- cadmium mercury zinc sulfide CdHg₂ZnS₄ (Cm): HSE06 ΔE_f -0.6 eV/atom
- MgV2Te4 (C2/m): PBEsol ΔE_f -0.4 eV/atom
- silver calcium gallium selenide AgCa₂GaSe₄ (I4̄2m): AM05 (remark: doubtful: it includes the strain energy of another functional's geometry) ΔE_f -1.0 eV/atom
- calcium disulfide (CaS₂) (Immm): HSE06 ΔE_f -1.4 eV/atom
- potassium sodium aluminum silicide KNaAl₂Si₂ (P4mm): PBEsol ΔE_f -0.1 eV/atom
- Co₂WAl intermetallic (P4/mmm): MS-PBEl ΔE_f -0.3 eV/atom
- Co2LiSn (Fm-3m): RPA@PBEsol (remark: doubtful: it includes the strain energy of another functional's geometry) ΔE_f 0.0 eV/atom
- LaYO2H2 (P-4m2), 1 + 1 superlattice: SevenNet-0 (machine-learned potential) ΔE_f -2.3 eV/atom
- PtNiCu2 (I-4m2): PET-OMat-S (machine-learned potential) ΔE_f -0.1 eV/atom
- Mg₂Pb₄TeSSe₄ (C2/m): WC (remark: doubtful: it includes the strain energy of another functional's geometry) ΔE_f -0.7 eV/atom
- CaPtLi₂ intermetallic (P4/mmm): rev-vdW-DF2 ΔE_f -0.4 eV/atom
- Hf₂Ti₂CN₃ (P3̄m1): r2SCAN ΔE_f -1.5 eV/atom
- palladium telluride Pd₈Te (I4/mmm): PET-OMat-S (machine-learned potential) ΔE_f -0.1 eV/atom
- aluminum tungsten oxide Al₂WO₆ (P3̄1m): r²SCAN+D3(BJ)-ATM ΔE_f -2.9 eV/atom
- Sc₈Si₅C (I4̄): HSE06 ΔE_f -0.7 eV/atom
- Pt₄Si₃Ge (Pm): PET-OMAD-S (machine-learned potential) ΔE_f -0.7 eV/atom
- Sr₂Ca₂Mg₂SbAsP₂ (Cm): PBEsol ΔE_f -1.0 eV/atom
- Ti6PtAl2 (P-62m): PET-OMAD-S (machine-learned potential) ΔE_f -0.4 eV/atom
- Hf4InB2P (P-6m2): MACE-MPA-0 (machine-learned potential) ΔE_f -0.7 eV/atom
- InGaPSb (Pmm2): PBEsol ΔE_f -0.1 eV/atom
- Zn5CdTe6 (P31m): r²SCAN+D3(BJ)-ATM+SOC ΔE_f -0.5 eV/atom
- SrCaPdGa intermetallic (Amm2): r2SCAN ΔE_f -0.6 eV/atom
- SrCaSc₂P₂O₂ (Pm): PBEsol ΔE_f -2.1 eV/atom
- barium calcium copper silicide BaCaCu₄Si₄ (Cmmm): PBEsol ΔE_f -0.4 eV/atom
- Mg2LaNbO6 (R3): SevenNet-0 (machine-learned potential) ΔE_f -2.9 eV/atom
- MgZrAuAg intermetallic (F4̄3m): PET-OMAD-S (machine-learned potential) ΔE_f -0.4 eV/atom
- TaRu₅ intermetallic (Cmmm): r2SCAN ΔE_f -0.1 eV/atom
- potassium silver telluride K₃AgTe (P6₃/m): SOGGA ΔE_f -0.4 eV/atom
- InB₃N₄ (P4̄m2): PBEsol ΔE_f -0.6 eV/atom
- Zr2Si3 (Fdd2): r2SCAN ΔE_f -0.6 eV/atom
- Ga₅Al₂NAs₆ (R3m): PBEsol ΔE_f -0.2 eV/atom
- Ag₂CuAl₃ intermetallic (Cmmm): PET-OMat-S (machine-learned potential) ΔE_f 0.0 eV/atom